Calculations on a (110)-oriented Ca5In2Sb6 surface (Pbam, no. 55) with band alignment (HSE06, as a correction to r²SCAN+rVV10) (remark: about 1.0 eV more on a face of like energy) yield an E(O₂/H₂O) − EV (HSE06, pH 7) of -1.74 eV and a min(HER margin, OER margin) at pH = 7 (HSE06, most stable surface) of -1.74 eV.

With band alignment (HSE06, as a correction to r²SCAN+rVV10), we obtain for a (100)-oriented RuGe surface (P2_13, no. 198) (remark: about 0.4 eV more on a face of like energy) an E(O₂/H₂O) − EV (HSE06, pH 7) of -0.69 eV and a min(HER margin, OER margin) at pH = 7 (HSE06, most stable surface) of -0.69 eV.